PET-OMat-S (machine-learned potential) predicts that a neutral Ti vacancy (8-fold site) in Ti2Pd2Ni2InAl [P-4m2] (32-atom cell, from the pure elements) has a ΔE_f of 1.93 eV.

r2SCAN+D3(BJ) predicts that an atomically thin sheet of Sn3Se2S4 [P-1] (1 layer) has a ΔE_f of -0.46 eV atom⁻¹.

r2SCAN+D3(BJ) predicts that a neutral Cu vacancy (next to 12 Cu) in Cu7Al [Fm-3m] (32-atom cell, Al-rich) has a ΔE_f of 1.08 eV.

HSEsol gives a (101) film of Sr6Sb3O2 (about 15 Å thick (on the ordered crystal's own axes)) an E_vac − E_F of 3.22 eV.

WC gives Ba5La3S8 [R-3m] a N(E) within ~0.4 eV of E_F of 0.330 states/eV per atom.

r2SCAN+SOC predicts that Sn substituting for Ga in In2GaAlN4 [P-42m] (1 in 4) (remark: doubtful) has a substitution energy of 1.98 eV.

MACE-MPA-0 (machine-learned potential) gives a neutral Ti vacancy (site 2 of 2) in TiNbC [R3m] (24-atom cell, from the pure elements) a ΔE_f of 4.37 eV.

r2SCAN gives a neutral Si-on-Sc antisite in Sc2AlSi2 [P4/mbm] (30-atom cell) an avg. 1NN radial relaxation around the defect (+ outward, − inward) of -0.003 Å and a largest atomic shift in the host crystal of 0.073 Å.

LDA gives a neutral Al vacancy (12-fold site) in Ti2Co3Al3 [P4mm] (32-atom cell, from the pure elements) (remark: doubtful: it includes the strain energy of another functional's geometry) a ΔE_f of 2.42 eV.

r2SCAN+D4 gives Te substituting for Cl (6-fold site) in CsLiCl2 [P4/nmm] (1 in 16) a total magnetization of the cell of 1 μB and a highest spin moment of any atom of 0.516 μB.

PBEsol gives the Hf3ZrC2N2 (11-20) surface [R3m] (8.1 Å film) a N(E) within ~0.2 eV of E_F of 0.304 states/eV per atom.

r2SCAN gives Zn substituting for Si in Mg3Y3PtSi2 [P31m] (1 in 12) a substitution energy of 1.45 eV.

r2SCAN gives substitutional Al on the Zn site in Cs4CdZnPb2 [C2/m] (1 in 4) a lattice constant a of 8.839 Å, a cell parameter along the b axis of 12.14 Å, a cell parameter along the c axis of 6.943 Å, a ⟨d⟩ from the doped site to its 2 NNs of 2.697 Å and a per-atom volume change ΔV/V_0 of -0.359 %.

HSE06 predicts that the GdCuGe (11-20) surface [P63/mmc] (4.2 Å film) (remark: doubtful: it includes the strain energy of another functional's geometry) has a surface energy σ of 1.38 J/m2.

HSE06 gives substitutional Na on the Sr site in alpha-Sr2VO4 (1 in 10) a N(E) within ~0.4 eV of E_F of 0.092 states/eV per atom, an electron spin polarization in an energy window around E_F of 100 %, a total magnetization of the cell of 4 μB and a highest spin moment of any atom of 0.755 μB.

HSE06 gives the Cu2ZnSiS3Te (010) surface [Cm] (3.8 Å film) a surface energy σ of 0.40 J/m2.

LDA gives HfSn2SiO8 [Immm] an average electron effective mass of 0.30 mₑ.

PET-OMat-S (machine-learned potential) gives Rb2TeSe2 [Cmc21] a V/N of 37.2 Å³ per atom.

r2SCAN+SOC gives a neutral Al-on-Ca antisite defect (12-fold site) in Ca3Ga4Al2 [C2/m] (27-atom cell) a N(E) within ~0.4 eV of E_F of 0.364 states/eV per atom.

HSE06 gives a neutral As-on-Si antisite defect (site 1 of 2) in La8Si5As [I-4] (28-atom cell) a N(E) within ~0.4 eV of E_F of 0.586 states/eV per atom.

rSCAN predicts that Y2Ag2Te3S [Cm] has a mixing energy relative to YAgS2 and YAgTe2 in the P-421m structure of 17.16 meV/atom.

PBEsol predicts that Ca2CdO3 [Immm] has a lowest zone-center optical phonon frequency (negative if imaginary) of 117.0 1/cm.

LDA predicts that A15 Ti3Au has a N(E) within ~0.4 eV of E_F of 1.047 states/eV per atom.

r2SCAN gives TiMnIrSn [F-43m] an average electron effective mass of 0.68 mₑ.